TaTiC, film, in (11-20) orientation,, ~9 Å thick, outermost Ta replaced by Nb | r2SCAN meta-GGA | work function: 3.21 eV
tetragonal NiCo2Si6(1 0 0) surface (No. 139), 3.8 Å slab | r2SCAN+rVV10 (remark: doubtful: the cell's symmetry or starting geometry may have kept it from a lower structure) | work function: 4.86 eV
cubic Cu2Co(3 1 1) surface (No. 225), 8.2 Å slab | DFT (PBEsol) (remark: doubtful: the cells may differ in a second way, such as a distortion that only some of them made, so their differences needn't come from the stated change) | work function: 4.42 eV
tetragonal NiTiSi(1 0 0) surface (No. 129), 3.6 Å slab | DFT (PBE) | work function: 4.16 eV
rhombohedral MoW6(11-20) surface (No. 148), 17.9 Å slab | MS2 | work function: 4.51 eV
tetragonal NiCoFe2(1 1 0) surface (No. 123), 4.1 Å slab | r2SCAN meta-GGA | work function: 4.82 eV
orthorhombic FeCrTe2(0 1 0) surface (No. 44), 17.1 Å slab | DFT (PBE) | work function: 4.58 eV
cubic InTa4Te4Se4(0 0 1) surface (No. 216), 16.8 Å slab | r2SCAN meta-GGA | work function: 4.83 eV
orthorhombic NbTiB2(0 1 0) surface (No. 38), 4.9 Å slab | DFT (PBEsol) | work function: 3.96 eV
hexagonal MoNbN2(11-20) surface (No. 187), 5.9 Å slab | DFT (PBEsol) | work function: 4.06 eV
Fe, film, in (001) orientation,, ~9 Å thick, outermost Fe replaced by Cu | DFT (PBEsol) | work function: 4.29 eV
monoclinic Al4YN5(1 0 0) surface (No. 12), 4.3 Å slab | DFT-LDA | work function: 5.27 eV